Au13In3 (P-6m2), Ga substituting for In (site 1 of 2), 1 in 6 by r2SCAN (remark: doubtful) => substitution energy 0.42 eV
NbW3CN3 (P-6m2), Mo substituting for W, 1 in 9 by AM05 (remark: doubtful: it includes the strain energy of another functional's geometry) => substitution energy -0.36 eV
YRuIrB2 (I-4m2), Ag substituting for Ru, 1 in 5 by SevenNet-l3i5 (machine-learned potential) => substitution energy 1.84 eV
K3ZnF6 (No. 87), Cs_K center (8-fold site), 1 out of 9 by r2SCAN+D3(BJ)-ATM+SOC => density of states within about 0.4 eV of the Fermi level 0.569 states/eV per atom
SnPt3S8 (No. 10), nanosheet, 1L by r2SCAN+D3(BJ) => cleavage energy 0.37 J/m²
InGaB2As4 (No. 1), (010) surface, 3.7 Å thick film by SevenNet-0 (machine-learned potential) => surface energy 0.34 J/m²
Mn2CuAs2O8 (P-1), neutral O vacancy (site 4 of 4), 26-atom cell by LDA => largest spin moment on one atom 4.714 μB
SrRuIrGa2 (No. 119) by HISS => density of states within about 0.4 eV of the Fermi level 0.507 states/eV per atom
SnGeSSe3 (No. 156), neutral Ge_Sn center (next to 3 S and 3 Se), pure-element reservoirs, 36-atom supercell by r2SCAN+D3(BJ) => formation energy 0.82 eV
Na2Ga2SSe3 (No. 5), neutral V_Ga center, 48-atom supercell by PBEsol => theoretical widest gap near the Fermi level 1.387 eV, theoretical gap between filled and empty levels 0.168 eV
cesium tetrabromogallate (No. 62), (001) surface, 10.0 Å thick film by TASK => ionization energy 7.62 eV
LiFeSiO4 (No. 7), neutral V_O center (site 3 of 4), pure-element reservoirs, 28-atom supercell by r2SCAN+rVV10 (remark: doubtful: it includes the strain energy of another functional's geometry) => formation energy 6.15 eV
Cd3ZnS3Te (No. 156), neutral Zn_Te center, pure-element reservoirs, 32-atom supercell by r2SCAN+rVV10+SOC (remark: doubtful: it includes the strain energy of another functional's geometry) => formation energy 2.54 eV
aphthitalite (K3NaS2O8), neutral H_i center, 28-atom supercell by PBEsol => largest shift of a host atom 0.978 Å
TiSb4 (No. 65) by r2SCAN => formation energy -0.08 eV per atom
Ba2CoN2 (No. 139), (001) surface, 19.0 Å thick film by r2SCAN => magnetic moment 0.59 μB per atom